1. InGaSeS2 (space group R3m): hybrid DFT (HSE06) calculated band gap E_g 0.95 eV
2. Cs2Pd3 (space group R-3m): DFT (r2SCAN) ΔE_f 0.11 eV per atom
3. CdSiAsP (space group I2_12_12_1): hybrid DFT (HSE06) calculated E_g (direct) 1.86 eV, calculated band gap including spin-orbit coupling 1.84 eV, calculated density 4.53 g/cm³, decomposition energy (negative if stable) 7 meV/atom
4. Na3InF6 (space group P21/c): G₀W₀@r2SCAN (with r2SCAN's spin-orbit coupling added) calculated spin-orbit-corrected G0W0 minimum direct gap 10.20 eV, smallest vertical gap minus band gap by single-shot GW including spin-orbit effects 0.00 eV
5. NiCo2S4 (space group C2/m): DFT (r2SCAN) ΔE_f -0.47 eV per atom
6. GaAlAsP (space group R3m): AFQMC on cohesion (with the RPA's size correction) AFQMC cohesive energy 3.82 eV per atom, fraction of the cohesive energy due to electron correlation 43 %
7. CrReOF5·4H2O (space group P2_1): r2SCAN+U+rVV10 (remark: the magnetic order is undecided) highest magnetic moment on any atom 2.48 μB, net magnetization 0.27 T, FM stabilisation energy against the most favourable competing order 0.0 meV per magnetic atom
8. LiCdVF6 (space group P-31c): hybrid DFT (HSE06) ΔE_f -2.98 eV per atom
9. CuNi3O6 (space group P-1), double counting: following, bands: pbesol, kelvin: 600: PBEsol+DMFT at 600 K magnetic-ion contribution to the states at the poorer edge of the DMFT gap (0 if there is no gap or a wide band sets it) 0.00 %
10. NbAs (space group I4_1md), (110) slab: DFT (r2SCAN) vacuum work function 3.97 eV
11. MoF3 (space group R-3c): derived from the RPA on the spins' coupling (on r2SCAN+U's orbitals) RPA energy of the ferromagnetic state relative to the most stable antiparallel order 28 meV per magnetic atom
12. Ag2Al5 (space group R-3m), (10-14) slab: DFT (r2SCAN) vacuum work function 4.21 eV